{"compound": "KCaSb", "space_group": "F-43m", "method": "r²SCAN+rVV10", "total magnetic moment per atom [μB per atom]": 0.0}
{"compound": "CaLaN3", "space_group": "No. 109", "system": "(210)-oriented surface", "method": "DFT-r2SCAN", "γ_surf [J m-2]": 0.8}
{"compound": "Li12Ge2S5", "space_group": "No. 166", "method": "DFT-r2SCAN", "formation energy [eV atom⁻¹]": -1.2}
{"compound": "Ba4As2Se", "space_group": "No. 122", "method": "r²SCANh", "cell volume per atom [Å³ per atom]": 35}
{"compound": "Ba3Pt2ZrO9", "space_group": "No. 194", "system": "(10-10)-oriented surface, on: cation", "method": "DFT-r2SCAN", "remark": "with the H2O split", "energy change upon H2O adsorption on a metal or metalloid ion [eV]": -1.48}
{"compound": "Ru2TiGe", "space_group": "No. 123", "method": "DFT-HSE06", "total magnetic moment per atom [μB per atom]": 0.0}
{"compound": "KMgBi", "space_group": "Pnma", "system": "neutral Mg vacancy", "method": "DFT-r2SCAN", "vacancy-induced Δμ_tot [μB]": 1.08}
{"compound": "ordered Sn0.025Ge0.625Si0.35", "space_group": "No. 81", "method": "HSE06 with spin-orbit coupling", "SOC-induced band gap narrowing (HSE06) [eV]": 0.08}
{"compound": "Sm3Os4Ge13", "space_group": "Pm-3n", "method": "DFT-r2SCAN", "cell volume per atom [Å³ per atom]": 19}
{"compound": "Mo3Ge2Si4", "space_group": "Immm", "system": "(010) surface", "method": "DFT-r2SCAN", "γ_surf [J m-2]": 2.2}
{"compound": "Bi2TiTeO8", "space_group": "P-1", "method": "DFT-r2SCAN", "calculated bandgap [eV]": 2.4}
{"compound": "GaCl2F", "space_group": "No. 40", "method": "TASK", "excess of the minimum direct energy gap over E_g (DFT, TASK functional) [eV]": 0.20}
{"compound": "IrPt3Pb4", "space_group": "No. 11", "system": "(012)-oriented surface", "method": "DFT-r2SCAN", "γ_surf [J m-2]": 0.8}
{"compound": "Zr12TlPbC6Te4", "space_group": "No. 174", "method": "DFT-r2SCAN", "cell volume per atom [Å³ per atom]": 18}
{"compound": "Zr15WO9N16", "space_group": "R3", "system": "(01-12) surface", "method": "DFT-r2SCAN", "γ_surf [J m-2]": 2.0}
{"compound": "TlIn(BO3)2", "space_group": "R-3", "method": "DFT-r2SCAN", "formation energy [eV atom⁻¹]": -2.0}